BKS (force field) run on β-quartz silica finished: relative energy vs. the P1 polymorph = -209.0 meV per atom